Computed values

r2SCAN meta-GGA gives B2PAs (I-42d) (-4.5% uniaxial strain along [110]) a ΔE vs. the undeformed cell of 31.41 meV per atom and a tension-positive uniaxial stress of -18.37 GPa. r2SCAN meta-GGA gives NaAgAl2S4 (I-4) (-2% biaxial strain in the (001) plane) a ΔE vs. the undeformed cell of 2.516 meV per atom and a mean biaxial stress (tension positive) of -0.930 GPa. rVV10 gives ZrSn2S4Se2 (P3m1) (+1.5% uniaxial strain along [11-20]) a ΔE vs. the undeformed cell of 1.646 meV per atom and a tension-positive uniaxial stress of 1.419 GPa. r2SCAN meta-GGA predicts that 2H-ScCuO2 (P63/mmc) (+3.38% shear strain between [0001] and [11-20]) has a ΔE vs. the undeformed cell of 0.936 meV per atom and a shearing stress (τ) of 0.681 GPa. r²SCAN+D3(BJ) gives Pt₂SnHfSe₈ (P2/m, monoclinic) (uniaxial strain ∥ [100]: -1.2%) a ΔE vs. the undeformed cell of 1.086 meV per atom and a tension-positive uniaxial stress of -1.194 GPa. DFT (PBEsol) gives ordered Ba₀.₈Ca₀.₂Se (R3̄m, rhombohedral) ([0001]–[11̄00] shear strain: +2.25%) a ΔE vs. the undeformed cell of 1.752 meV per atom and a shearing stress (τ) of 0.762 GPa. r²SCAN+D3(BJ) gives ZrCu₄S₄ (I4̄2m, tetragonal) ((110) in-plane biaxial strain of -1.6%) a ΔE vs. the undeformed cell of 4.607 meV per atom and a mean biaxial stress (tension positive) of -2.622 GPa. MACE-MPA-0 (machine-learned potential) predicts that InSb-IV (Cmcm, orthorhombic) (uniaxial strain ∥ [001]: +1.2%) (remark: doubtful: it relaxed to a cell whose proportions differ from the given one's by over 8%) has a ΔE vs. the undeformed cell of 0.306 meV per atom and a tension-positive uniaxial stress of 0.280 GPa. PET-OMAD-S (machine-learned potential) gives PbSnIn₂ (I4̄m2, tetragonal) (uniaxial strain ∥ [010]: +2%) (remark: doubtful: it relaxed to a cell whose proportions differ from the given one's by over 8%) a ΔE vs. the undeformed cell of 0.381 meV per atom and a tension-positive uniaxial stress of 0.160 GPa. r²SCAN+D3(BJ) predicts that Zr3S3Se2Te (Cm) (+1.5% biaxial strain in the (001) plane) has a ΔE vs. the undeformed cell of 4.808 meV per atom and a mean biaxial stress (tension positive) of 1.977 GPa. PET-MAD-S 1.6 (machine-learned potential) gives AlSiP (R3m, rhombohedral) ((112̄0) in-plane biaxial strain of +2.25%) a ΔE vs. the undeformed cell of 11.21 meV per atom and a mean biaxial stress (tension positive) of 3.804 GPa. DFT-LDA predicts that PtSn₂S₃Se₃ (P3m1, trigonal) (uniaxial strain ∥ [0001]: +2.4%) (remark: doubtful: it relaxed to a cell whose proportions differ from the given one's by over 8%) has a ΔE vs. the undeformed cell of 1.166 meV per atom and a tension-positive uniaxial stress of 0.703 GPa. MS-B86bl predicts that rock-salt CdS (Fm-3m) (+1% uniaxial strain along [111], other dimensions held) has a ΔE vs. the undeformed cell of 0.479 meV per atom and a tension-positive uniaxial stress of 1.205 GPa. r2SCAN meta-GGA gives MgSc2GeO6 (P-3m1) (+0.8% biaxial strain in the (0001) plane) a ΔE vs. the undeformed cell of 0.968 meV per atom and a mean biaxial stress (tension positive) of 1.623 GPa. DFT (PBEsol) gives AlNaRbCsH₆ (F4̄3m, cubic) ((001) in-plane biaxial strain of -0.5%) a ΔE vs. the undeformed cell of 0.116 meV per atom and a mean biaxial stress (tension positive) of -0.258 GPa. optB88-vdW predicts that Zn₂CaP₂ (P3̄m1, trigonal) (uniaxial strain ∥ [112̄0]: +3%) has a ΔE vs. the undeformed cell of 6.756 meV per atom and a tension-positive uniaxial stress of 3.526 GPa.